Calculated properties

1. Si-H bond of SiH3-H cleaved by HF with H3O⁺ in water, 3 further explicit waters, etchant at 1 mol/L, its parts already together, direct path with no adduct: r2SCAN-D4/SMD//B3LYP-D4 (remark: this method missed its lab check) ΔG‡(25 °C, largest rise from reactants or any earlier minimum) 85.6 kJ mol⁻¹, log10(k_Eyring/s⁻¹) per bond at 25 °C with 1 mol/L pre-associated etchant -2.2
2. gaseous Ru(allyl)Br(CO), name: (allyl)bromo(carbonyl)ruthenium: binary-encounter-Bethe (BEB) theory on G0W0 levels//ωB97X-D3(BJ) (remark: not checked against measurements) σ_max (total electron-impact ionization) 21.3 Å², electron energy at the ionization cross section maximum 73 eV
3. CH3 on silicon-terminated CoSi2(111) with a pre-existing 1,4-diisopropyl-1,4-diazabutadiene (iPr-DAD) coverage of 0.7 per nm², 1.49 nm² cell, iPr-dad: 1,4-diisopropyl-1,4-diazabutadiene: optB88-vdW//rev-vdW-DF2 (remark: the same calculation in rev-vdW-DF2 missed its lab check on clean surfaces) adsorption energy E_ads (negative = bound) -2.34 eV
4. polar orthorhombic (Pca21) ZrO2 with La on 6.25% of the cation sites and compensating vacancies on 1.56% of the O sites, (111) film at 0% biaxial strain, one quasi-random Zr30La2O63 cell, uniform polarization reversal with oxygen crossing the cation planes, through Pbcm: r²SCAN (remark: the same calculation in r2SCAN+rVV10 missed its lab check; real films switch at far lower fields) intrinsic coercive field from the maximum slope of the switching path, forward 15.2 MV/cm, intrinsic switching field from the maximum slope of the energy path, backward 14.5 MV/cm
5. a Si vacancy near the interface of HfO2/SiO2 on Si0.75Ge0.25(001) strained to Si, 1.6 Å into the Si0.75Ge0.25 from interface 4, the lower (001) face of Si0.75Ge0.25 against SiO2, at a site bonded to 4 Si, Fermi level at the VBM of Si0.75Ge0.25, against Si: r²SCAN (remark: one site in one model; the defect moves or rebonds away from this site; includes a wider rearrangement of the stack; not checked against measurements) formation energy (q = +1) 3.09 eV
6. ordered Hf0.5Zr0.5O2 in Pc, no. 7, interstitial H adjacent to Ti substituting for Hf (H_i–Ti_Hf), polar orthorhombic phase, Hf and Zr in alternate (001) planes, charge -2, spin 1/2, about C1 symmetry, nucleus: Ti with 7 O at 2.05 to 2.51 Å, part of the defect and with the most spin: r2SCAN on HSE06 geometries (remark: not checked against measurements) ⁴⁷Ti quadrupolar coupling constant 44.2 MHz
7. single Si adatom on the Zn(0001) surface: PBEsol (remark: the same calculation in r2SCAN+rVV10 missed its lab check on barriers) ΔE_hop, easy direction 0.144 eV
8. BAs (F-43m) with Mg on 6.25% of the B sites (2.3×10²¹ cm⁻³), periodic array of neutral dopants, at the undoped r2SCAN lattice, no spin-orbit coupling: LAK on r2SCAN geometries (remark: not checked against measurements) energy shift of the top of the valence band on doping, with the cores of the host atoms lined up 0.434 eV, unfolded spectral weight of the valence band maximum 76 %, fraction of the valence band edge state on magnesium 2.8 %, conduction-band shift ΔE_c relative to the undoped crystal, aligned at the host cores 0.150 eV, CBM spectral weight 91 %, magnesium character of the conduction band edge 1.5 %
9. GaP (gallium(III) phosphide), Pd_i diffusion, path: the lowest for long-range travel, charge 0: HSE06 (remark: not checked against measurements) lowest principal value of the elastic dipole difference, saddle point minus orientation-averaged ground state (positive = expansive) 0.0 eV, second-largest eigenvalue of the migration dipole tensor P_sad − ⟨P_gs⟩, ground state averaged over its orientations, positive sign for dilation 1.7 eV, ΔP_max, largest principal elastic dipole of the transition state after subtracting the orientation-averaged ground-state dipole (positive for dilatation of the crystal) 2.8 eV
10. a-In–Ga–Zn–O with cation ratio In:Ga:Zn = 3:2:1, Ga atom (bonded to 4 O; 3.49 Å from the defect) at interstitial H (charge -1; as H on metal; nearest metals Ga at 1.6 Å, Ga at 2.9 Å, In at 3.0 Å, Zn at 3.5 Å and Ga at 3.5 Å): HSE06 on r2SCAN geometries (remark: such values missed their lab check; a learned potential made the glass; usually not the lowest form at this charge) ⁷¹Ga quadrupole coupling constant (C_Q) 18.7 MHz
11. amorphous In-Ga-Zn oxide (In:Ga:Zn = 1:1:2), Zn atom (bonded to 4 O; 3.84 Å from the defect) at an O vacancy holding two H (charge 0; as two H on metals; the missing O was bonded to 1 In, 1 Ga and 2 Zn; nearest metals In at 2.1 Å, Zn at 2.1 Å, Zn at 2.1 Å, Ga at 2.5 Å and Zn at 3.4 Å): LAK on r2SCAN geometries (remark: such values missed their lab check; a learned potential made the glass) ⁶⁷Zn quadrupolar coupling constant C_Q 21.4 MHz
12. adsorbate-free Ru(0001), band of the Si-H stretch of SiH bonded to three Ru (one mode per cell) at the reacting site after the step SiH3* → SiH2* + H* (earlier: SiH4 dissociates at its bond to H), 1.0 nm² cell: PBEsol (remark: such values missed their lab check in r2SCAN+rVV10; other bonds also changed, which the equation doesn't show; the product may have lower forms) harmonic wavenumber 2095 cm⁻¹
13. one Br atom on free-standing graphene with a divacancy whose 4 rim atoms are replaced by N, at the transition state for passing through: r2SCAN+rVV10 absolute height relative to the sheet midplane 0.47 Å, Bader charge q on the Br atom 0.67 e, m_Br within the PAW augmentation sphere 0.27 Bohr magnetons, shortest guest–sheet Br–N distance 1.96 Å, maximum displacement d_max of any atom in the sheet 0.90 Å, substrate deformation energy 1.51 eV
14. cubic ordered Ga0.75Al0.25P in P-43m, no. 215, Pb substituting for Al (Pb_Al), an ordered alloy: DD-RSH-CAM r_min(Pb–P), charge state q = +1 2.54 Å, off-centre displacement of the Pb atom at charge +1 0.00 Å, r_min(Pb–P), charge state q = -1 2.69 Å, off-centre displacement of the Pb atom at charge -1 0.33 Å
15. amorphous InGaZnO4, O atom (bonded to 1 In, 1 Ga and 1 Zn; 3.55 Å from the defect) at interstitial H (charge +1; as a hydroxyl; nearest metals Ga at 2.5 Å, Ga at 2.5 Å, In at 2.8 Å, In at 2.8 Å and Ga at 3.2 Å): r²SCAN (remark: not checked against measurements; a learned potential made the glass; includes a lasting rearrangement of the glass; without the cell's charged background, about 0.2 eV higher per unit of positive charge; with the core hole its sign may differ) ΔE_B(O 1s, initial state) with respect to the pristine-film O average -0.51 eV, initial-state O 1s core-level binding energy shift relative to the same atom in the defect-free structure -0.30 eV
16. substitutional Mn at a Si site of the coincidence interface joining Si-terminated NiSi2(111) to Ti-terminated TiN(111), substituting on the most open Si site, one solute atom per 0.88 nm², matched at 7:12 surface cells, rotated by 10.9°, TiN strained by -2.8% and -2.8%: r²SCAN (remark: not checked against measurements; an idealized interface, with no sites tried inside the TiN) ΔE_seg from a substitutional site in bulk NiSi2 (negative = attractive) 1.98 eV
17. reaction Zr(cyclo[C(CH2)CHCHCHCH])* → Zr* + cyclo[C(CH2)CHCHCHCH]* on Al-terminated D023-ZrAl3(110): RPBE//rev-vdW-DF2 (remark: a much lower path may exist) E_a from the adsorbed reactant 2.68 eV
18. fourth intermediate in the aqueous cleavage of the Si-N bond of Si(NH2)2(OH)-NH2 (a cluster model of silicon nitride) by F⁻, 3 further explicit waters, etchant at 1 mol/L, associative path; at this point: adduct: ωB97M-V/SMD//B3LYP-D4 Wiberg bond index of the Si–N bond to the leaving group 0.69, IAO partial charge of the central Si 1.78 e, leaving-nitrogen IAO charge -1.02 e, Si-F Wiberg bond order (new bond) 0.47
19. the reaction TiCpCl3* → Ti(cyclo[CCHCHCHCH])Cl3* + H* on Al-terminated γ-TiAl(110) precovered with 6.6 H per nm², 1.37 nm² cell: optB88-vdW//rev-vdW-DF2 (remark: the same calculation in rev-vdW-DF2 missed its lab check on clean surfaces' barriers; the layer rearranges into a lower form than its reference; the layer has a lower arrangement that the search missed; counts from the reactant's rearranged layer; the top may be too high, as its layer is in a higher form than the reactant's) E_a from the adsorbed reactant 1.34 eV
20. the gas-phase dissociative ionization e⁻ + W(CO)4(thf) → W(CO)4⁺ + THF + 2 e⁻, thf: tetrahydrofuran: ωB97M-V//ωB97X-D3(BJ) (remark: not checked against measurements; far from the other functionals) thermochemical reaction threshold ΔE(0 K) 9.39 eV
21. Ti(CH3CH(CH3)O)3(CH3C(CH3)O) adsorbed on Si/Ti-terminated Ti5Si3(0001): r2SCAN+rVV10//rev-vdW-DF2 (remark: the same calculation in rev-vdW-DF2 missed its lab check; run without spin, with rev-vdW-DF2's change with spin added; the program warned about an electronic state) E_f (vs. Ti(s), CH4(g), H2O(g), H2(g)) 1.91 eV
22. amorphous TiO2, reaction Ti-O + CH3OH → Ti-OCH3 + H-O of one molecule with one Ti-O bond, at one 2.08 Å bond picked for a low transition state, with the attacked Ti bonded to 5 O, and the leaving O to 2 Ti at an angle of 143° to the bond: rev-vdW-DF2 on r2SCAN+rVV10 geometries (remark: not checked against measurements; a learned potential made the glass; the search is unsure in glasses with a metal) reactant complex energy with respect to the isolated molecule and the empty glass 0.12 eV
23. cubic Al3Sc (scandium trialuminide) in Pm-3m, no. 221, L12 structure, under a constant hydrostatic tension of 2 GPa, in shear on (111) along [11-2], other stresses relaxed, stress and strain counted from the hydrostatic state: PBEsol true (Cauchy) shear stress when sheared by 1.4% 1.03 GPa, true (Cauchy) shear stress when sheared by 3.5% 2.46 GPa, true (Cauchy) shear stress when sheared by 7% 4.40 GPa, true (Cauchy) shear stress when sheared by 10.5% 5.51 GPa, true (Cauchy) shear stress when sheared by 12.2% 5.64 GPa, true (Cauchy) shear stress when sheared by 13.1% 5.66 GPa
24. SiHMe3 adsorbed on hydroxylated β-Ga2O3(010), with 5.8 terminal OH and 5.8 bridging OH per nm², coverage 0.73 per nm², intact: r2SCAN+rVV10 min. d(H–Ga), adsorbate H to surface Ga 2.23 Å, largest change in silicon-hydrogen bond length on adsorption 0.020 Å
25. B2H6/monoclinic HfO2(001) adsorption system, bare surface, coverage 0.95 per nm², intact: RPBE-D3//r2SCAN+rVV10 (remark: not checked against measurements; the surface is metastable, as it has a lower form; at best metastable, as a reacted form is lower in r2SCAN+rVV10; a bond of the surface opens) adsorption energy (negative if bound) -0.55 eV
26. monoclinic cobalt monogermanide in C2/m, no. 12: PBEsol + Boltzmann transport (remark: the same calculation in r2SCAN missed its lab check) phonon-limited resistivity at 295 K, xx component, along a 48.9 μΩ cm, electron–phonon-limited resistivity ρ_yy(295 K) along b 6.55 μΩ cm, ρ_zz at 295 K (phonon-limited) 40.6 μΩ cm, off-diagonal xz component of the phonon-limited resistivity tensor at 295 K 0.671 μΩ cm, orientationally averaged phonon-limited resistivity at 295 K 15.2 μΩ cm
27. atomic C (one atom) on free-standing graphene with a single-ring hexavacancy lined by 6 N atoms in place of its rim carbons: HSE06-D3(BJ) on r2SCAN+rVV10 geometries (remark: barely checked against measurements) ΔE_trap at the deepest site (relative to a pristine-sheet adatom, negative if trapped) -3.06 eV
28. amorphous In-Ga oxide (In:Ga = 1:5), In atom (bonded to 6 O; 2.77 Å from the defect) at interstitial H (charge +1; as a hydroxyl; nearest metals Ga at 2.4 Å, Ga at 2.5 Å, Ga at 2.6 Å, In at 2.8 Å and Ga at 2.8 Å): LAK on r2SCAN geometries (remark: such values missed their lab check, which had only other elements; a learned potential made the glass) indium-115 quadrupolar coupling C_Q -118 MHz
29. α-cristobalite SiO2(101) slab with 4.9 single Si–OH groups per square nanometer of surface, reaction O-H* + SiMe3(NHSiMe3) + MeNH2 → O-SiMe3* + SiMe3(NH2) + MeNH2 (first ligand exchange), 1.63 nm² cell: HSE06-D3(BJ)//r2SCAN+rVV10 (remark: not checked against measurements; the by-product is still bonded) energy of the adsorbed products relative to the separated reactants, prior to desorption -0.92 eV, energy of desorption of both gaseous products 0.13 eV
30. the reaction HCHO* → CH2* + O* on Ir(111) precovered with 7.8 CO per nm², 1.03 nm² cell: harmonic transition-state theory on RPBE//rev-vdW-DF2 (remark: the layer rearranges into a higher form than its reference, and a lower one may exist) log10 of the reverse rate constant in s⁻¹ at 300 °C, per site at unit coverages 5.0, log10(s_r) at 300 °C, with s_r the reactive sticking coefficient without blocking by the layer -18.8
31. β-ZrF4(-111) surface, ligand transfer F* + AlCl(CH3)2 → CH3* + AlFCl(CH3), which hands CH3 to a top Zr atom (originally bonded to 6 F), 1.80 nm² cell: rev-vdW-DF2//r2SCAN+rVV10 (remark: not checked against measurements) adsorption energy before reaction (negative if bound) -1.03 eV, energy of reaction between the separated reactants and the separated products 0.53 eV, ΔE_rxn (separated reactants → adsorbed products, before desorption) -0.90 eV, energy of the desorbed gaseous product relative to its adsorbed state 1.42 eV
32. AlN (aluminum nitride), vacancy on the N sublattice adjacent to Be substituting for Al (V_N–Be_Al), charge +2, atom: Be with 3 N at 1.69 to 1.70 Å, part of the defect: r²SCAN ground-state partial charge on beryllium from Bader analysis 1.68 e